Computed values

(110) NbN surface (space group I41md), 7.2 Å film by HSE06@PBE => theoretical direct band gap 0.455 eV
ZrHfSiGeO8 (space group I-4m2) by MACE-MPA-0+D3(BJ) (machine-learned potential) => volume 11.5 Å^3/atom
SnSi9 (space group Cm) by GFN1-xTB (tight binding) => theoretical largest energy gap near the Fermi level 0.389 eV, theoretical energy gap between occupied and unoccupied states 0.389 eV
GaAlN2 (space group P3m1), (11-20) surface, 6.3 Å film by HSE06@PBE => theoretical Eg 3.41 eV